When GeMnO3 (orthopyroxene, Pbca) is measured, the density is 4.777 g/cm³ (calculated from lattice constants, X-ray diffraction).
Task: estimate the r2SCAN+U result for GeMnO3 ilmenite.
Answer: density 5.57 g/cm³ and energy above competing phases -13 meV/atom

Task: estimate the DFT-r2SCAN result for ordered RbIn0.5Ga0.5F3 (space group Fm-3m).
Answer: magnetic moment 0.0 μB per atom

Task: estimate the DFT-r2SCAN result for Fe2P-type Mn2P (space group P-62m).
Answer: volume that the moments add 16.06 % and magnetic deformation 5.17 %

Q: What does DFT-r2SCAN give for LaMn2Ni3 (space group Pmma)?
A: The density is 7.48 g/cm³, the energy above competing phases is 61 meV/atom, the cohesive energy is 4.28 eV/atom and the states at Fermi level is 0.60 per eV per atom.

Task: estimate the r2SCAN+rVV10 result for CuEuS3Sc (space group Cmcm).
Answer: formation energy -1.9 eV per atom

Task: estimate the r2SCAN+rVV10 result for As2HgNa4 (space group R-3m).
Answer: density 3.80 g/cm³, energy above competing phases -24 meV/atom and cohesive energy 2.12 eV/atom

Task: estimate the DFT-r2SCAN result for Gd2HSi2Zn (space group P4/mbm).
Answer: density 7.03 g/cm³, cohesive energy 4.13 eV/atom and states at Fermi level 0.175 per eV per atom

Q: What does PBE0 give for RaAgF6 (space group P-1)?
A: The band gap by PBE0 is 2.96 eV.

Q: What does r2SCAN+U give for F7Fe2 (space group I4/mmm)?
A: The theoretical band gap is 0.3 eV.

Task: estimate the DFT-r2SCAN result for F6PdRb2Zn (space group I4/m).
Answer: formation energy -2.4 eV per atom

Task: estimate the DFT-r2SCAN result for HfLaNbO6 (space group Imm2).
Answer: theoretical band gap 2.5 eV

Q: What does r2SCAN+rVV10 give for Cs2Hg3Te4 (space group P4_2/mcm) (spin polarization neglected)?
A: The theoretical band gap is 0.5 eV.

Task: estimate the DFT-r2SCAN result for Ba3In2Sn2 (space group Immm).
Answer: volume 38 Å³ per atom

Task: estimate the r2SCAN+rVV10 result for Co3Se4V (space group R3m).
Answer: magnetic moment 0.0 μB per atom

Q: What does DFT-PBE give for FeO6RuSr2 (space group I4/m)?
A: The magnetic moment is 0.0 μB per atom.

Task: estimate the DFT-r2SCAN result for AlPSeZn (space group Pbam).
Answer: theoretical band gap 2.2 eV

Q: What does DFT-HSE06 give for Li2ZnF4 (space group Fd-3m)?
A: The theoretical band gap is 7.6 eV.

Task: estimate the DFT-HSE06 result for Bi2OSr4 (space group I4/mmm).
Answer: magnetic moment 0.0 μB per atom

Q: What does DFT-r2SCAN give for CuF7Sn (space group Imma)?
A: The largest atomic moment is 1.19 μB, the magnetisation is 0.00 T and the lead of parallel spins over the best other order is -69 meV per magnetic atom.

Task: estimate the DFT-r2SCAN result for Ca3Gd2N10Nb5 (space group R-3m).
Answer: bulk modulus 215 GPa

Task: estimate the DFT-HSE06 result for Ge2As2Te5 (space group P-3m1).
Answer: theoretical band gap 0.0 eV

Task: estimate the r2SCAN+U result for FeLa2MnO6 (space group P2_1/c).
Answer: formation energy -2.9 eV per atom

Task: estimate the r2SCAN+rVV10 result for IS3Se (space group P-1).
Answer: magnetic moment 0.0 μB per atom

Q: What does DFT-r2SCAN give for AlNa3O6Ti2 (space group C2/m)?
A: The density is 3.86 g/cm³, the energy above competing phases is 37 meV/atom and the cohesive energy is 5.47 eV/atom.